Crystal, Case, Method, Remark, Depth of the (+1/-1) level below the conduction band edge with each charge state at its most stable site and only the hydride counted at -1 [eV], "Depth of the thermodynamic transition level ε(+1/-1) below the CBM, using the most stable site for each charge [eV]"
H interstitial in low-density amorphous InGaZnO₄ (4.75 g/cm³), "structure 7, 168 atoms per cell", r2SCAN meta-GGA, a learned potential made the glass; not checked against measurements; the RPA puts such levels lower in energy, -0.80, -0.20